Simulation summary

Q: What does HSE06//r²SCAN+rVV10 give for the removal of one surface atom as YF3(g) on initially bare bixbyite Y2O3(111), after adsorbing 9.3 HF per nm² (1.94 nm² cell) (remark: not checked against measurements; a rebuilt layer, which a real surface needn't reach; an upper bound)?
A: The ΔE_rem (minimum over sites found, any ligands supplied by the surface) is 4.10 eV.

Q: What does HSE06//r²SCAN+rVV10 give for the removal of one surface atom as H2O(g) on hydroxyl-terminated monoclinic ZrO2(-111) with 4.5 bridging OH/nm², loaded with 3.0 HF/nm² (1.33 nm² slab cell) (remark: not checked against measurements; a rebuilt layer, which a real surface needn't reach; an upper bound)?
A: The ΔE_rem (minimum over sites found, any ligands supplied by the surface) is 0.92 eV.

Task: estimate the rev-vdW-DF2//r²SCAN+rVV10 result for the removal of one surface atom as SiF2(g) on Si(100)-(2×1):H (one H on each dimer atom) after adsorbing 3.4 HF per nm² (1.18 nm² slab cell) (remark: not checked against measurements; a rebuilt layer, which a real surface needn't reach; an upper bound).
Answer: ΔE_rem (minimum over sites found, any ligands supplied by the surface) 1.83 eV

Task: estimate the rev-vdW-DF2//r²SCAN+rVV10 result for the removal of one surface atom as SiCl(g) on 4H-SiC(0001), with one H on each top Si atom, after adsorbing 1.0 HCl per nm² (0.98 nm² slab cell) (remark: not checked against measurements; a rebuilt layer, which a real surface needn't reach; an upper bound; on the hexagonally stacked one of this polytype's two terraces).
Answer: ΔE_rem (minimum over sites found, any ligands supplied by the surface) 9.26 eV

Task: estimate the rev-vdW-DF2//r²SCAN+rVV10 result for the removal of one surface atom as RuO2F2(g) on F/O/Ru(0001) coadsorption system (7.9 F/nm² added to 1/4 ML of hcp-site O in a 2×2 pattern) (1.01 nm² slab cell) (remark: not checked against measurements; an upper bound).
Answer: ΔE_rem (minimum over sites found, any ligands supplied by the surface) 7.29 eV

Q: What does rev-vdW-DF2//r²SCAN+rVV10 give for the removal of one surface atom as NH3(g) on restructured amorphous Si3N4 surface bearing NH2 and NH following uptake of 6.9 HCl per nm² (1.16 nm² slab cell) (remark: not checked against measurements; a rebuilt layer, which a real surface needn't reach; an upper bound; one patch of a glass that a learned potential made)?
A: The ΔE_rem (minimum over sites found, any ligands supplied by the surface) is 1.28 eV.

Q: What does RPBE//r²SCAN+rVV10 give for the removal of one surface atom as GeBr4(g) on Si0.5Ge0.5(100)-2×1 with one H per dimer atom, post-replacement of 3.3 H/nm² with Br (1.23 nm² slab cell) (remark: not checked against measurements; an upper bound; one random arrangement of the alloy)?
A: The ΔE_rem (minimum over sites found, any ligands supplied by the surface) is 5.96 eV.

Q: What does r²SCAN+rVV10 give for the removal of one surface atom as SiCl4(g) on rearranged form of bare C54-TiSi2(001), after adsorbing 11.5 Cl per nm² (1.57 nm² slab cell) (remark: not checked against measurements; a rebuilt layer, which a real surface needn't reach; an upper bound)?
A: The ΔE_rem (minimum over sites found, any ligands supplied by the surface) is 1.36 eV.

Q: What does r²SCAN+rVV10 give for the removal of one surface atom as MoCl5(g) on initially bare Mo(100), after adsorbing 20.2 Cl per nm² (0.79 nm² cell) (remark: not checked against measurements; a rebuilt layer, which a real surface needn't reach; an upper bound; r2SCAN+rVV10's magnetism here may be an artefact)?
A: The ΔE_rem (minimum over sites found, any ligands supplied by the surface) is 3.00 eV.

Q: What does r²SCAN+rVV10 give for the removal of one surface atom as AlF3(g) on initially unpassivated aluminum (111) surface with fluorine adsorbed to an areal density of 3.6 atoms/nm² (0.83 nm² slab cell) (remark: not checked against measurements; a rebuilt layer, which a real surface needn't reach; an upper bound)?
A: The ΔE_rem (minimum over sites found, any ligands supplied by the surface) is 1.59 eV.

Task: estimate the HSE06//r²SCAN+rVV10 result for the removal of one surface atom as HfF4(g) on hydroxyl-terminated monoclinic HfO2(001) with 7.6 bridging OH/nm², loaded with 5.7 HF/nm² (1.05 nm² slab cell) (remark: not checked against measurements; a rebuilt layer, which a real surface needn't reach; an upper bound).
Answer: ΔE_rem (minimum over sites found, any ligands supplied by the surface) 5.76 eV

Q: What does r²SCAN+rVV10 give for the removal of one surface atom as Ni(g) on (010) face of orthorhombic NiSi (Pnma, b shortest), initially bare, with bromine adsorbed at an areal density of 7.1 atoms nm⁻² (1.13 nm² slab cell) (remark: not checked against measurements; a rebuilt layer, which a real surface needn't reach; an upper bound; the starting surface has a lower form)?
A: The ΔE_rem (minimum over sites found, any ligands supplied by the surface) is 5.74 eV.

Q: What does r²SCAN+rVV10 give for the removal of one surface atom as GaCl3(g) on GaN(0001) with 75% of the surface Ga atoms terminated by OH and 25% by H2O, after replacement of 8.6 OH/nm² with Cl (1.05 nm² slab cell) (remark: not checked against measurements; a rebuilt layer, which a real surface needn't reach; an upper bound; the polar slab has an unscreened field; the starting surface has a lower form)?
A: The ΔE_rem (minimum over sites found, any ligands supplied by the surface) is 3.15 eV.

Q: What does HSE06//r²SCAN+rVV10 give for the removal of one surface atom as H2O(g) on initially clean (10-10) facet of wurtzite-phase ZnO with HBr adsorbed to an areal density of 3.0 × 10¹⁴ cm⁻² (1.34 nm² slab cell) (remark: not checked against measurements; an upper bound)?
A: The ΔE_rem (minimum over sites found, any ligands supplied by the surface) is 3.00 eV.

Q: What does RPBE//r²SCAN+rVV10 give for the removal of one surface atom as Ru(g) on I-covered RuAl(110) at a coverage of 8.0 I atoms/nm², starting from the clean surface (1.00 nm² slab cell) (remark: not checked against measurements; an upper bound; r2SCAN+rVV10's magnetism here may be an artefact)?
A: The ΔE_rem (minimum over sites found, any ligands supplied by the surface) is 6.41 eV.

Task: estimate the r²SCAN+rVV10 result for the removal of one surface atom as SnCl4(g) on initially bare rutile SnO2(110), after replacing 3.1 O per nm² by 2 Cl each (1.29 nm² cell) (remark: not checked against measurements; an upper bound; sensitive to the slab's thickness).
Answer: ΔE_rem (minimum over sites found, any ligands supplied by the surface) 5.12 eV